DFT results

1. CuCdZnAlTe4 [Pc]: r²SCAN total magnetic moment per atom 0.00 Bohr magnetons per atom
2. orthorhombic Sr3Pb2Ti6SnO18 [Amm2]: SCAN total magnetic moment per atom 0.00 Bohr magnetons per atom
3. trigonal Ge3Te2Cl6 [P-3]: r2SCAN+rVV10 total magnetic moment per atom 0.00 Bohr magnetons per atom
4. tetragonal Cs-Au-Ga compound CsAu5Ga8 [P4/mmm]: r2SCAN+rVV10 total magnetic moment per atom 0.00 Bohr magnetons per atom
5. tetragonal barium zirconium titanium oxide (Ba8ZrTi7O24) [I4mm]: r2SCANh total magnetic moment per atom 0.00 Bohr magnetons per atom
6. wurtz-stannite Cu2CdSiS4: HSE06 total magnetic moment per atom 0.00 Bohr magnetons per atom
7. orthorhombic aluminum telluride (Al3Te5) [Pnnm]: r²SCAN total magnetic moment per atom 0.00 Bohr magnetons per atom
8. tetragonal lithium lutetium molybdenum oxide (LiLuMo2O8) [I-4]: r²SCAN total magnetic moment per atom 0.00 Bohr magnetons per atom
9. trigonal CuSbTe2 (copper antimony ditelluride) [P3m1]: r²SCAN total magnetic moment per atom 0.00 Bohr magnetons per atom
10. monoclinic sodium copper aluminum telluride (NaCuAl2Te4) [P21/m]: r2SCAN+rVV10 total magnetic moment per atom 0.00 Bohr magnetons per atom
11. FeCo4Ir [P4/mmm]: r²SCAN total magnetic moment per atom 1.95 Bohr magnetons per atom
12. orthorhombic lithium titanium oxide (LiTiO2) [Pmc21]: r²SCAN total magnetic moment per atom 0.13 Bohr magnetons per atom
13. orthorhombic CaNbO3: HSE06 total magnetic moment per atom 0.00 Bohr magnetons per atom
14. Sc2TiB4N [R-3m]: r²SCAN total magnetic moment per atom 0.00 Bohr magnetons per atom
15. Rb2HfTaON3 [Pbca]: r²SCAN total magnetic moment per atom 0.00 Bohr magnetons per atom
16. tetragonal AgInTe2 (silver indium telluride) [I-42d]: HSEsol total magnetic moment per atom 0.00 Bohr magnetons per atom
17. cubic Ti-W-Re compound TiW3Re4 [Im-3m]: r²SCAN total magnetic moment per atom 0.00 Bohr magnetons per atom
18. RbGeTe2 [I-42m]: r2SCAN+rVV10 total magnetic moment per atom 0.00 Bohr magnetons per atom
19. rhombohedral TaSe2 (tantalum diselenide) [R-3m]: rev-vdW-DF2 total magnetic moment per atom 0.00 Bohr magnetons per atom
20. Dy2Zn17 [R-3m]: r²SCAN (remark: 4f moments left out) total magnetic moment per atom 0.00 Bohr magnetons per atom
21. Lu2IBr5 [Fdd2]: r²SCAN total magnetic moment per atom 0.00 Bohr magnetons per atom
22. tetragonal Ca-In-Sn compound CaIn4Sn4 [I4/mmm]: r²SCAN total magnetic moment per atom 0.00 Bohr magnetons per atom
23. monoclinic RuPS [P21/c]: r2SCAN+rVV10 total magnetic moment per atom 0.00 Bohr magnetons per atom
24. CaYTe2 [Fd-3m]: r²SCAN total magnetic moment per atom 0.00 Bohr magnetons per atom
25. tetragonal Li-Sr-Ni-Bi compound Li3SrNiBi5 [P4/nmm]: r2SCAN+rVV10 total magnetic moment per atom 0.00 Bohr magnetons per atom
26. cubic magnesium nickel hydride (MgNiH3) [Pm-3m]: PBEsol total magnetic moment per atom 0.00 Bohr magnetons per atom
27. CsSnBi [Imm2]: r²SCAN total magnetic moment per atom 0.00 Bohr magnetons per atom
28. orthorhombic AlTiBO5 [Pnnm]: r2SCAN+U total magnetic moment per atom 0.00 Bohr magnetons per atom
29. tetragonal Mo-Re compound MoRe [P42/mmc]: r²SCAN total magnetic moment per atom 0.00 Bohr magnetons per atom
30. monoclinic lutetium telluride (LuTe2) [C2/m]: r²SCAN total magnetic moment per atom 0.00 Bohr magnetons per atom
31. cubic cadmium scandium sulfide (CdSc2S4) [Fd-3m]: r2SCAN+rVV10 total magnetic moment per atom 0.00 Bohr magnetons per atom
32. Mg4Ag3AuSb4 [I-4c2]: r2SCAN+rVV10 total magnetic moment per atom 0.00 Bohr magnetons per atom